Simulation summary

Al(CH<sub>3</sub>)F/Mo(321) adsorption system | rev-vdW-DF2 | shortest Al–Mo bond length between adsorbate and surface: 2.67 angstrom | shortest C–Mo bond length between adsorbate and surface: 2.29 angstrom | aluminum–carbon bond length in the adsorbate: 2.23 angstrom | longest C–H bond in the adsorbed species: 1.12 angstrom | aluminum–fluorine bond length in the adsorbate: 1.69 angstrom